DFT results

hexagonal HfB2 (hafnium diboride) in P6/mmm, no. 191, one N atom captured by the B monovacancy, N in 2-fold B coordination / r²SCAN+rVV10 on rescaled r²SCAN geometries (remark: not checked against measurements) / binding energy of interstitial N to the vacancy (positive if they attract, without zero-point energy): 2.91 eV / binding energy of interstitial N to the vacancy (positive if they attract, with zero-point energy from r2SCAN): 2.95 eV
orthorhombic TiSi2 (titanium disilicide) in Cmcm, no. 63, one N atom captured by the Si monovacancy, energetically most favorable Si site, N adjacent to 3 Si and 2 Ti / RPBE on rescaled r²SCAN geometries (remark: not checked against measurements) / binding energy of interstitial N to the vacancy (positive if they attract, without zero-point energy): 0.54 eV / binding energy of interstitial N to the vacancy (positive if they attract, with zero-point energy from r2SCAN): 0.54 eV
tetragonal IrO2 (iridium dioxide) in P42/mnm, no. 136, one N atom captured by the O monovacancy, N coordinated by 3 Ir and 1 O / r²SCAN+rVV10 on rescaled r²SCAN geometries (remark: not checked against measurements) / binding energy of interstitial N to the vacancy (positive if they attract, without zero-point energy): 5.68 eV / binding energy of interstitial N to the vacancy (positive if they attract, with zero-point energy from r2SCAN): 5.69 eV
trigonal Ni2Al3 in P-3m1, no. 164, one N atom captured by the Ni monovacancy, N in 4-fold Al coordination / r²SCAN (remark: not checked against measurements; the lowest interstitial has a host atom off its site, which may take a high barrier to reach; in the undisturbed crystal it would dissolve less, bind to vacancies more strongly and perhaps move faster) / binding energy of interstitial N to the vacancy (positive if they attract, without zero-point energy): 1.25 eV / binding energy of interstitial N to the vacancy (positive if they attract, with zero-point energy): 1.25 eV